Calculations on an Al substitutional on La neighboring a Sr substitutional on La (AlLa–SrLa) in hexagonal lanthanum oxide (charge -1, C1 but nearly Cs symmetry) with HSE06 at r2SCAN's lattice yield a mean distance from Al to 4 O neighbours (for the defect's Al) of 1.798 Å.